Computed values

clean C54-TiSi2(001), Cl atom (in CH3Cl2Si; bonded to Si, and to Ti of the surface; one of 2 alike) of reacted SiMeCl3 (split into CH3Cl2Si (on Si and Ti) and Cl (on Ti)), coverage 0.64 per nm²
functional: r2SCAN ΔSCF on r2SCAN+rVV10 geometries
remark: not checked against measurements; the thin slab distorts; the surface is metastable, as it has a lower form; other products may be lower
core-level Cl 2p3/2 binding-energy shift (relative to Cl bonded to Si in gaseous SiMeCl3, after adding the adsorbate-free surface's work function): -2.32 eV
initial-state part of the Cl 2p3/2 shift (relative to Cl bonded to Si in gaseous SiMeCl3, after adding the adsorbate-free surface's work function): 0.30 eV
final-state (screening) part of the Cl 2p3/2 shift (relative to Cl bonded to Si in gaseous SiMeCl3, after adding the adsorbate-free surface's work function): -2.62 eV

AlN(10-10), with one OH on each top Al and one H on each top N, Cl atom (bonded to Zr; one of 4 alike) of intact adsorbed ZrCl4, coverage 1.08 per nm²
functional: HSE06 ΔSCF on r2SCAN+rVV10 geometries
remark: not checked against measurements; the surface is metastable, as it has a lower form
EB(Cl 2p3/2) − EB(Cl 2p3/2, Cl bonded to Zr in ZrCl4 gas): -2.82 eV

clean monoclinic HfO2(-111) surface, Cl atom (bonded to 2 Hf of the surface) of reacted SiH3Cl (split into SiH3 (on O) and Cl (on Hf)), coverage 0.76 per nm²
functional: r2SCAN ΔSCF on r2SCAN+rVV10 geometries
remark: not checked against measurements; other products may be lower
EB(Cl 2p3/2) − EB(Cl 2p3/2, Cl bonded to Si in SiH3Cl gas): -2.85 eV
initial-state contribution to the chlorine 2p3/2 chemical shift from chlorine bonded to silicon in SiH3Cl vapour: -0.93 eV
Cl 2p3/2 core-level shift minus its initial-state part, relative to Cl bonded to Si in gas-phase SiH3Cl: -1.92 eV

clean Pt(111), Cl atom (in Cl3Si; bonded to Si, and to Pt of the surface) of reacted SiHCl3 (split into Cl3Si (on Pt) and H (on Pt)), coverage 0.94 per nm²
functional: PBEsol ΔSCF on r2SCAN+rVV10 geometries
remark: not checked against measurements; other products may be lower
Cl 2p3/2 BE shift (after adding the work function of the surface without adsorbates, reference: Cl attached to Si in SiHCl3 vapor): -2.09 eV

bare, unpassivated (110) RuAl, Cl atom (in Cl4Ta; bonded to Ta, and to Ru of the surface) of reacted TaCl5 (split into Cl4Ta (on Al and Ru) and Cl (on Al and Ru)), coverage 1.00 per nm²
functional: r2SCAN ΔSCF on r2SCAN+rVV10 geometries
remark: not checked against measurements; other products may be lower
ΔEB(Cl 2p3/2) + Φ(adsorbate-free surface), relative to the average over 5 Cl bonded to Ta in gaseous TaCl5: -2.43 eV
initial-state part of the Cl 2p3/2 shift (relative to Cl bonded to Ta in gaseous TaCl5, a mean over 5 such atoms, after adding the adsorbate-free surface's work function): 0.00 eV
final-state (screening) part of the Cl 2p3/2 shift (relative to Cl bonded to Ta in gaseous TaCl5, a mean over 5 such atoms, after adding the adsorbate-free surface's work function): -2.43 eV

amorphous SiO2 with 2.1 OSiMe3 and 2.1 OH per nm², Cl atom (bonded to Hf; Cl-Hf 2.34 Å; one of 2 alike) of intact adsorbed HfCl4, coverage 0.69 per nm²
functional: PBEsol ΔSCF on r2SCAN+rVV10 geometries
remark: not checked against measurements; one small patch, and a learned potential made the glass; the surface is metastable, as it has a lower form
EB(Cl 2p3/2) − EB(Cl 2p3/2, Cl bonded to Hf in HfCl4 gas): -2.51 eV

bare α-Al2O3(0001), Cl atom (in Cl4Nb; bonded to Nb; one of 2 alike) of reacted NbCl5 (split into Cl4Nb (on Al and O) and Cl (on Al)), coverage 0.73 per nm²
functional: r2SCAN ΔSCF on r2SCAN+rVV10 geometries
remark: not checked against measurements; other products may be lower
Cl 2p3/2 core-level shift vs. the mean of the 5 Cl atoms bonded to Nb in gas-phase NbCl5: -2.25 eV
initial-state term of the Cl 2p3/2 core-level binding-energy shift relative to Cl with an Nb neighbour in gaseous NbCl5, averaged over 5 such atoms: -1.21 eV
final-state (screening) contribution to the Cl 2p3/2 binding-energy shift relative to Cl bonded to Nb in gaseous NbCl5, averaged over 5 such atoms: -1.04 eV

zinc-blende ZnS(110) surface with one H2S for every top-layer Zn, a third of them dissociated into SH and H, Cl atom (in Cl5Si2; bonded to Si; accepting an H bond from S; one of 5 alike) of the adsorbed product of the step S-H* + Si2Cl6 → S-Si(SiCl3)Cl2* + HCl (SiCl3 = trichlorosilyl), coverage 0.82 per nm²
functional: HSE06 ΔSCF on r2SCAN+rVV10 geometries
remark: not checked against measurements; the surface is metastable, as it has a lower form; the product may have lower forms
EB(Cl 2p3/2) − EB(Cl 2p3/2, Cl bonded to Si in Si2Cl6 gas): -1.68 eV

β-Si3N4(0001) with 6.0 NH2 and 6.0 NH per nm², Cl atom (in a molecule with no bond to the surface; bonded to Hf; one of 2 alike) of intact adsorbed HfCp2Cl2, coverage 0.67 per nm²
functional: r2SCAN ΔSCF on r2SCAN+rVV10 geometries
remark: not checked against measurements
core-level Cl 2p3/2 binding-energy shift (relative to Cl bonded to Hf in gaseous HfCp2Cl2): -1.08 eV
initial-state part of the Cl 2p3/2 shift (relative to Cl bonded to Hf in gaseous HfCp2Cl2): -0.41 eV
final-state (screening) part of the Cl 2p3/2 shift (relative to Cl bonded to Hf in gaseous HfCp2Cl2): -0.67 eV

clean Al(111), Cl atom (in BCl2; bonded to B, and to Al of the surface) of the adsorbed product of the step BCl3 → BCl2* + Cl*, coverage 0.91 per nm²
functional: r2SCAN ΔSCF on r2SCAN+rVV10 geometries
remark: not checked against measurements; the product may have lower forms
Cl 2p3/2 BE shift (after adding the work function of the surface without adsorbates, reference: Cl attached to B in BCl3 vapor): -3.37 eV
Cl 2p3/2 BE shift, initial-state part (adsorbate-free surface WF added, reference: Cl bonded to B in gas-phase BCl3): -0.25 eV
electronic relaxation part of the work-function-corrected chlorine 2p3/2 XPS shift vs. Cl attached to B in BCl3 vapour (Φ of the adsorbate-free surface added): -3.12 eV

bare (010)-oriented β-Ga2O3 surface, Cl atom (bonded to Si, and to Ga of the surface) of intact adsorbed SiMe3Cl, coverage 0.73 per nm²
functional: r2SCAN ΔSCF on r2SCAN+rVV10 geometries
remark: not checked against measurements; the surface is metastable, as it has a lower form; at best metastable, as a reacted form is lower
Cl 2p3/2 binding energy minus that of Cl bonded to Si in gaseous SiMe3Cl: 0.99 eV
initial-state part of the Cl 2p3/2 shift (relative to Cl bonded to Si in gaseous SiMe3Cl): 2.40 eV
final-state (screening) part of the Cl 2p3/2 shift (relative to Cl bonded to Si in gaseous SiMe3Cl): -1.41 eV

hydroxylated wurtzite ZnO(0001), with 5.6 bridging OH per nm², Cl atom (bonded to Cl) of intact adsorbed Cl2, coverage 0.92 per nm²
functional: PBEsol ΔSCF on r2SCAN+rVV10 geometries
remark: not checked against measurements; the slab has an unscreened polarization field; partly dissociated, with a bond stretched by over 18%; at best metastable, as a reacted form is lower; a bond of the surface opens; less sure, as electrons probably drifted into a level that the hole pulls down
Cl 2p3/2 core-level shift with respect to Cl bound to another Cl in gaseous Cl2: -5.97 eV

diamond(111) slab whose top C atoms each bear a single H, Cl atom (in Cl3Hf; bonded to Hf; one of 3 alike) of the adsorbed product of the step C-H* + HfCl4 → C-HfCl3* + HCl, coverage 1.14 per nm²
functional: r2SCAN ΔSCF on r2SCAN+rVV10 geometries
remark: not checked against measurements; the product may have lower forms
EB(Cl 2p3/2) − EB(Cl 2p3/2, Cl bonded to Hf in HfCl4 gas): -2.34 eV
initial-state contribution to the chlorine 2p3/2 chemical shift from chlorine bonded to hafnium in HfCl4 vapour: -0.94 eV
Cl 2p3/2 core-level shift minus its initial-state part, relative to Cl bonded to Hf in gas-phase HfCl4: -1.40 eV

Ir(111) surface with a 1/4 ML (2×2) oxygen overlayer in fcc hollow sites, Cl atom (in Cl4Mo; bonded to Mo) of reacted MoCl5 (split into Cl4Mo (on Ir and O) and Cl (on Ir)), coverage 0.98 per nm²
functional: PBEsol ΔSCF on r2SCAN+rVV10 geometries
remark: not checked against measurements; other products may be lower
Cl 2p3/2 BE shift (after adding the work function of the surface without adsorbates, reference: Cl attached to H in HCl vapor): -4.14 eV

clean Rh(111), Cl atom (bonded to 3 Rh of the surface) of the adsorbed product of the step SiCl4 → SiCl3* + Cl*, coverage 1.01 per nm²
functional: r2SCAN ΔSCF on r2SCAN+rVV10 geometries
remark: not checked against measurements; the product may have lower forms
Cl 2p3/2 BE shift (after adding the work function of the surface without adsorbates, reference: Cl attached to Si in SiCl4 vapor): -3.02 eV
Cl 2p3/2 BE shift, initial-state part (adsorbate-free surface WF added, reference: Cl bonded to Si in gas-phase SiCl4): 0.55 eV
electronic relaxation part of the work-function-corrected chlorine 2p3/2 XPS shift vs. Cl attached to Si in SiCl4 vapour (Φ of the adsorbate-free surface added): -3.57 eV

bare TiN(100), Cl atom (bonded to Sn, and to Ti of the surface; one of 4 alike) of intact adsorbed SnCl4, coverage 0.86 per nm²
functional: PBEsol ΔSCF on r2SCAN+rVV10 geometries
remark: not checked against measurements
Cl 2p3/2 BE shift (after adding the work function of the surface without adsorbates, reference: Cl attached to Sn in SnCl4 vapor): -4.50 eV